DFT results

1. orthorhombic ScAlNb$_2$O$_8$ (scandium aluminum niobium oxide) (#21): mBJ (remark: doubtful) electron effective mass 0.64 m_0
2. cubic ordered AlAs$_{0.75}$P$_{0.25}$ (#215): DFT (PBEsol) computed band-gap energy 1.22 eV
3. orthorhombic Hf$_3$Zr$_2$Sn intermetallic (#25): DFT (PBEsol) DOS near E$_F$ (about ±0.4 eV) 0.941 states/eV per atom
4. monoclinic CuCrO$_2$ (copper chromium oxide) (#12), point defect Cr$_{\mathrm{Cu}}^{0}$, 32-atom supercell, elemental reference states: PW91 (remark: doubtful: it includes the strain energy of another functional's geometry) energy of formation -0.02 eV